Calculated properties

A Sb-on-O antisite in La3 O3 Sb1 (space group C2/m) (site 4i at 0.06 0 0.2, in the growth that favours it most) was studied in r2SCAN with HSE06 band edges (remark: further charges may be stable), where its formation energy with the Fermi level at midgap equals 1.67 eV.

the Al1 Pb2 Zr5 (110) surface (space group I4/mcm) (terminated by 2 Zr, with Pb beneath) was studied in r2SCAN, where its work function equals 3.60 eV.

Within r2SCAN, the Ga1 Gd3 O6 (110) surface (space group Cmc21) (O-terminated, with Gd, O and Ga beneath) is found to have an outward displacement of the outermost O atoms relative to the slab centre of -0.24 angstrom.

Li at the Zn position in Ba2 O7 Si2 Zn1 (space group C2/c) was studied in r2SCAN with HSE06 band edges (remark: further charges may be stable), where its PL FWHM (300 K, electron capture, initial charge 0) equals 0.77 eV.

Interstitial H in α-BeCl2 (space group Ibam) was studied in r2SCAN+rVV10 with HSE06 band edges (remark: further charges may be stable), where its (1+/1−) charge transition level above the VBM equals 3.69 eV and its (1+/1−) charge transition level below the CBM equals 4.16 eV.

Within r2SCAN, the orthorhombic lanthanum cuprate (010) surface (O-terminated, with La beneath, from the bulk band edges) is found to have a conduction band minimum below the vacuum level of 3.13 eV.

Within r2SCAN, Ba1 Nb2 O11 V2 (space group R-3m) is found to have a computed energy gap of 2.62 eV.

Within r2SCAN+rVV10, a configurationally random alloy of PtTeS (space group P-3m1) is found to have a volume per atom of 23.1 Å³ per atom.

Within r2SCAN, La1 Pt2 Si1 Zn1 (space group P4/nmm) is found to have a density of states at the Fermi energy including spin-orbit interaction of 0.67 per eV per atom and a binding energy per atom relative to free atoms (SOC included) of 5.09 eV per atom.

Within r2SCAN+rVV10 with HSE06 band edges, interstitial Te in KLaTe2 (space group R-3m) (remark: further charges may be stable) is found to have a (2+/0) charge transition level above the VBM of 0.25 eV, a (2+/0) charge transition level below the CBM of 1.95 eV, a (0/2−) charge transition level above the VBM of 2.15 eV and a (0/2−) charge transition level below the CBM of 0.06 eV.

The (100) surface of Mg2Zn3SeS4 (space group I-4m2) (ending in Mg2Zn3SeS4 over Mg2Zn3SeS4) was studied in r2SCAN, where its surface energy γ equals 0.55 J m⁻².

The (010) surface of Fe5Ga (space group Cmmm) (ending in Fe over Fe and Fe and, on the other side, ending in FeGa over Fe) was studied in r2SCAN, where its mean E_surf equals 2.03 J m⁻² and its tensile surface stress averaged over both faces and all in-plane directions equals 1.9 N/m.